* a bilayer of GaSe-type GaInS2 (S-Ga-In-S from the bottom) on GaSe in AbbA BccB stacking, sites lettered from the bottom, anions in capitals, strained to a common lattice: optB86b-vdW (remark: not checked against measurements) VBM energy with the top-side vacuum level set to zero -6.177 eV, E_CBM − E_vac (top side) -4.867 eV
* oxygen vacancy near the Al2O3/Si(001) interface, 2.3 Å into the amorphous Al2O3 from interface 2, the lower (001) face of Si against Al2O3, at a site bonded to 3 Al, Fermi level at the VBM of Si, against O2 molecules: HISS (remark: one site in one model; includes a wider rearrangement of the stack; not checked against measurements) defect formation energy in charge state +1 5.10 eV
* the transition state of the gas-phase ligand exchange TiF4 + BBr3 → TiBrF3 + BBr2F, singlet path: ωB97X-D3(BJ) abs(ν_imag) 226 cm-1, Hirshfeld fragment charge (first reactant) -0.04 e
* F interstitial near the amorphous HfO2/amorphous In3GaZn2O8 interface, site in a-HfO2 at 0.6 Å from interface no. 2, coordinated by 1 Hf in the +1 state and by 2 Hf in the -1 state: TASK (remark: one site in one model; includes a wider rearrangement of the stack; involves a charge at which the stack's own anions bond to each other; not converged with the cell's size; the same calculation in HSE06 missed its lab check) trap energy ET − EV for the +1/-1 transition, with respect to the a-In3GaZn2O8 valence band 0.28 eV
* Al(N(CH3)2)2 adsorbed on Al/Co-terminated CoAl(110) precovered with 14.3 Al per nm², 0.91 nm² cell: RPBE//rev-vdW-DF2 (remark: the same calculation in rev-vdW-DF2 missed its lab check on clean surfaces) E_form using solid Al and CH4, NH3 and H2 gases as references 2.56 eV, shift in adsorption energy vs. the clean surface (positive if weaker) -0.78 eV
* carborundum (P6_3mc), Ni on the Si sublattice at the C-terminated core of the Frank partial dislocation of vacancy character, polytype 4H, Burgers vector b = 1/4[0001], line sense ⟨11-20⟩, fault lying in (0001), best core structure located, defects 12.3 Å apart along the core: HSE06 on r2SCAN geometries (remark: the same calculation in r2SCAN missed its lab check in Si; the core shifts or is rebuilt, so it depends on the defects' spacing; an electronic state is unsure) defect–dislocation interaction energy, attraction counted as positive, Fermi energy 0.74 eV above the valence band edge 2.95 eV, defect–dislocation interaction energy, attraction counted as positive, Fermi energy 2.27 eV above the valence band edge 1.07 eV
* o-phase Hf0.5Zr0.5O2 with W(001) top and bottom electrodes and 6.0 added O per nm², O atom (bonded to 1 W at 1.94 Å and 2 Zr at 2.13 to 2.18 Å; 3.2 Å from the defect's centre; 2.0 Å into the orthorhombic Hf0.5Zr0.5O2 from the electrode's outer plane that the polarization points towards) at interstitial N (in the electrode's outer plane that the polarization points towards) in a stack: LAK ΔSCF on r2SCAN geometries (remark: atoms' shifts narrowly missed their lab check; one small model of the interface; the stack has a lower, rebuilt form; atoms move off their sites; the oxide's binding energies are probably too high) O 1s CEBE (zero at EF, scale calibrated to one measured line) 530.80 eV
* interstitial Zn near the interface of amorphous SiO2 on amorphous InGaZnO4 (model 2), 3.9 Å into the amorphous SiO2 from interface 2, bonded to 3 O at charge +2, unbonded at charge 0: HSE06 (remark: one site in one model; one charge is only metastable; not converged with the cell's size; its depth differs with its charge; this method missed its lab check; includes rebonding) charge transition level above the a-InGaZnO4 VBM for +1 → +2, at the fixed geometry of the initial charge state 0.74 eV, lattice relaxation energy following the vertical +1 → +2 transition 3.37 eV, total mass-weighted displacement, +2/+1 17.7 amu^½ Å
* α-cristobalite SiO2(101) with a single-silanol density of 4.9 nm⁻², band of the symmetric C-H stretch of CH3 bonded to Si (3 modes per cell) at the reacting site before the step O-SiMe3* + ZrCl4 → O-ZrCl3* + SiMe3Cl (earlier: SiMe3(NMe2) binds at O-H and loses NMe2 as HNMe2), cell area 1.6 nm²: r2SCAN+rVV10 (remark: such values missed their lab check in r2SCAN+rVV10) intensity-weighted band centre (harmonic) 3008 cm-1, Morse estimate of the anharmonic vibrational wave number 2882 cm-1, harmonic wavenumber with deuterium substituted for hydrogen 2162 cm-1
* P21/c HfO2 with 12.5% of the cations replaced by Y, charge-balanced by O vacancies at 3.12% site concentration, in-plane lattice fixed to the polar phase's (001) plane at +2% biaxial strain, most stable orientation of this phase, one Hf28Y4O62 special quasirandom structure: LDA (remark: not checked against measurements) shortest lattice parameter of the pseudocubic cell 5.110 Å, intermediate pseudocubic lattice parameter 5.117 Å, longest pseudocubic lattice parameter 5.291 Å
* clean Ir(111), band of the rock of CH3 bonded to Si (the 3rd highest in wavenumber of 3 such; one mode per cell) at the reacting site before the step SiMe3* → SiMe2* + Me* (earlier: SiMe3(NMe2) dissociates at its bond to NMe2), cell area 1.0 nm²: rev-vdW-DF2 (remark: such values missed their lab check in r2SCAN+rVV10) harmonic frequency ω 654 cm-1
* wurtzite ZnS with Mg on 4.17% of the cation sites, stress-free, one quasi-random Zn46Mg2S48 cell: r2SCAN+rVV10 V/N_cation 38.99 Å^3, axial ratio 1.641, ⟨u⟩ 0.3742